Calculated properties

| Compound | Space group | Theory | Remark | Energy of mixing from CsRbLi2Br4 and CsRbLi2Cl4 in the Amm2 structure [meV/atom] |
|---|---|---|---|---|
| CsRbLi2Br2Cl2 | Amm2 | HSE06 hybrid DFT | doubtful: the cell and its end members may not have kept one structure | 18.49 |